Compound; Symmetry; Functional; Mean density of states in a window of roughly ±0.4 eV centred on EF [states/eV per atom]
HfCu3; Pm-3m; LDA; 0.985